amorphous In-Ga-Zn oxide (In:Ga:Zn = 1:1:4), Zn atom (bonded to 4 O; 3.25 Å from the defect) at interstitial H (charge +1; as a hydroxyl; nearest metals Zn at 2.5 Å, Zn at 2.5 Å, Zn at 2.6 Å, Zn at 2.7 Å and Ga at 3.2 Å) by r2SCAN (remark: not checked against measurements; a learned potential made the glass; without the cell's charged background, about 0.2 eV higher per unit of positive charge; with the core hole its sign may differ) -> Zn 1s binding energy shift without final-state effects, relative to the Zn average in the defect-free film -0.08 eV, Zn 1s BE shift (initial state only, same atom, defective minus pristine) 0.10 eV
amorphous InGaZnO4 cooled from the melt at 270 K/ps, Zn atom (bonded to 4 O; 3.89 Å from the defect) at an O vacancy holding one H (charge -1; as H on metal; the missing O was bonded to 2 In, 1 Ga and 1 Zn; nearest metals Ga at 1.8 Å, Zn at 1.9 Å, In at 2.3 Å, In at 3.5 Å and In at 3.6 Å) by r2SCAN (remark: not checked against measurements; a learned potential made the glass; metals trap two of the electrons, and in HSE06 such forms are almost never as stable as charge +1; includes a lasting rearrangement of the glass; without the cell's charged background, about 0.2 eV higher per unit of positive charge; with the core hole its sign may differ) -> Zn 1s binding energy shift without final-state effects, relative to the Zn average in the defect-free film -0.21 eV, Zn 1s BE shift (initial state only, same atom, defective minus pristine) 0.02 eV
amorphous multicomponent oxide with In, Ga and Zn cations in a mole ratio of 2:1:2, Zn atom (bonded to 4 O; 3.29 Å from the defect) at an O vacancy (charge +2; the missing O was bonded to 1 In and 2 Ga; nearest metals Ga at 2.6 Å, In at 2.7 Å, Ga at 2.8 Å, Zn at 3.3 Å and Ga at 3.3 Å) by r2SCAN (remark: not checked against measurements; a learned potential made the glass; without the cell's charged background, about 0.2 eV higher per unit of positive charge; with the core hole its sign may differ) -> Zn 1s binding energy shift without final-state effects, relative to the Zn average in the defect-free film 0.45 eV, Zn 1s BE shift (initial state only, same atom, defective minus pristine) -0.13 eV
amorphous In-Ga-Zn oxide (In:Ga:Zn = 1:3:6), Zn atom (bonded to 4 O; 3.69 Å from the defect) at an O vacancy (charge +2; the missing O was bonded to 1 In, 2 Ga and 1 Zn; nearest metals Zn at 2.3 Å, In at 2.6 Å, Ga at 2.8 Å, Ga at 2.9 Å and Ga at 3.1 Å) by r2SCAN (remark: not checked against measurements; a learned potential made the glass; without the cell's charged background, about 0.2 eV higher per unit of positive charge; with the core hole its sign may differ) -> Zn 1s binding energy shift without final-state effects, relative to the Zn average in the defect-free film 0.17 eV, Zn 1s BE shift (initial state only, same atom, defective minus pristine) -0.30 eV
amorphous In-Ga-Zn oxide (In:Ga:Zn = 3:1:2), Zn atom (bonded to 4 O; 3.71 Å from the defect) at an O vacancy holding one H (charge +1; as H on metal; the missing O was bonded to 3 In and 1 Ga; nearest metals In at 2.0 Å, In at 2.2 Å, In at 2.3 Å, Ga at 2.8 Å and Zn at 3.2 Å) by r2SCAN (remark: not checked against measurements; a learned potential made the glass; without the cell's charged background, about 0.2 eV higher per unit of positive charge; with the core hole its sign may differ) -> Zn 1s binding energy shift without final-state effects, relative to the Zn average in the defect-free film -0.04 eV, Zn 1s BE shift (initial state only, same atom, defective minus pristine) 0.07 eV
amorphous multicomponent oxide with In, Ga and Zn cations in a mole ratio of 2:2:1, Zn atom (bonded to 3 O; to 4 O without the defect; 3.20 Å from the defect) at interstitial H (charge -1; as a hydroxyl; nearest metals Ga at 2.7 Å, Zn at 2.7 Å, In at 2.9 Å, In at 2.9 Å and In at 3.1 Å) by r2SCAN (remark: not checked against measurements; a learned potential made the glass; metals trap two of the electrons, and in HSE06 such forms are almost never as stable as charge +1; without the cell's charged background, about 0.2 eV higher per unit of positive charge; with the core hole its sign may differ) -> Zn 1s binding energy shift without final-state effects, relative to the Zn average in the defect-free film 0.55 eV, Zn 1s BE shift (initial state only, same atom, defective minus pristine) 0.46 eV
amorphous In-Ga-Zn oxide (In:Ga:Zn = 4:2:3), Zn atom (neighbours O at 1.91, 1.98, 1.98 and 2.00 Å; nearest metal Zn at 2.80 Å), defect-free, quenched sample 4 by r2SCAN (remark: not checked against measurements; a learned potential made the glass) -> Zn 1s binding energy shift without final-state effects, relative to the Zn average in the defect-free film 0.31 eV
amorphous multicomponent oxide with In, Ga and Zn cations in a mole ratio of 5:1:6, Zn atom (bonded to 4 O; 2.93 Å from the defect) at interstitial H (charge -1; as H on metal; nearest metals Ga at 1.6 Å, Ga at 2.4 Å, Zn at 2.4 Å, Zn at 2.9 Å and In at 3.2 Å) by r2SCAN (remark: not checked against measurements; a learned potential made the glass; usually not the lowest form at this charge; without the cell's charged background, about 0.2 eV higher per unit of positive charge; with the core hole its sign may differ) -> Zn 1s binding energy shift without final-state effects, relative to the Zn average in the defect-free film 0.05 eV, Zn 1s BE shift (initial state only, same atom, defective minus pristine) 0.08 eV